Simulation summary

| Formula | System | Theory | Remark | C_Q(⁶⁷Zn) [MHz] | ∫(ρ↑ − ρ↓) dV over the atom's Voronoi cell [electrons] |
|---|---|---|---|---|---|
| wurtzite zinc oxide | silver–lithium defect pair (Ag_{Zn}–Li_{Zn}), charge -1, spin 1/2, about Cs symmetry, nucleus: Zn with 4 O at 1.92 to 1.98 Å, 3.21 Å from the atom with the most spin, mean of 2 alike | r2SCAN on HSE06 geometries | - | -7.05 | 0.003 |
| monoclinic gallium oxide | chlorine–zinc defect pair (Cl_{O}–Zn_{Ga}), charge +1, spin 1/2, on the Ga site with 4 O at a mean 1.84 Å and the O site with 3 Ga at a mean 1.91 Å, about C1 symmetry, nucleus: Zn with 3 O at 1.84 to 1.93 Å and 1 Cl at 2.31 Å, part of the defect, 1.93 Å from the atom with the most spin | PBEsol on HSE06 geometries | - | 39.2 | 0.007 |
| 2H-aluminum nitride | zinc–vacancy defect pair (Zn_{Al}–Va_{Al}), charge 0, spin 1, about Cs symmetry, nucleus: Zn with 4 N at 1.98 to 2.04 Å, part of the defect, 3.16 Å from the atom with the most spin | DD-PBE0 on HSE06 geometries | the ground state is unsure; may be spin-contaminated | 11.8 | -0.011 |